First-principles data

- Cs2KCd2Cl7 (space group I4/mmm): r2SCAN with spin–orbit coupling valence spin splitting 0.00 meV, valence spin splitting coefficient α 0.00 eV Å, conduction spin splitting 0.00 meV, conduction spin splitting coefficient α 0.00 eV Å
- Y5NiRh4 (space group P4/mmm): r2SCAN mean Bader charge (Y) 1.59 e, mean Bader charge (Ni) -1.43 e, mean Bader charge (Rh) -1.63 e
- sodium zirconium bromide Na₂ZrBr₆ (space group P3̄1m): r2SCAN+rVV10 energy of formation -1.7 eV per atom
- Hf-Ni-Sn compound Hf₆NiSn₂ (space group P6̄2m): r2SCAN shear modulus 68.6 GPa, Young's modulus 175 GPa, Poisson ratio 0.27, density 12.2 g/cm³, hydrostatic bulk modulus 129 GPa, universal anisotropy index 0.67